At the HSE06-D3(BJ)//r2SCAN+rVV10 level, the etch step (*O)2SiF2 + HF(g) + H2O(g) → (*O)SiF3 + *OH + H2O(g) (HF breaking the Si-O back bond, with H2O as the proton's relay) on α-quartz SiO2(0001) with 9.7 Q2 silanols (OH groups) per nm² (1.44 nm² supercell) (remark: not checked against measurements; a better way to the gas may need less) shows a desorption energy of the product molecule of 0.60 eV. At the r²SCAN level, a Ga atom (bonded to 4 O; 3.96 Å from the defect) at interstitial H (charge -1; as a hydroxyl; nearest metals Ga at 2.5 Å, In at 2.6 Å, Zn at 2.8 Å, In at 3.0 Å and In at 3.1 Å) in low-density a-InGaZnO4 (ρ = 5.24 g/cm³) (remark: not checked against measurements; a learned potential made the glass; metals trap two of the electrons, and in HSE06 such forms are almost never as stable as charge +1; without the cell's charged background, about 0.2 eV higher per unit of positive charge; with the core hole its sign may differ) shows an initial-state Ga 1s core-level shift (CLS) from the mean Ga binding energy in the defect-free film of -0.09 eV and a Ga 1s BE shift (initial state only, same atom, defective minus pristine) of 0.03 eV.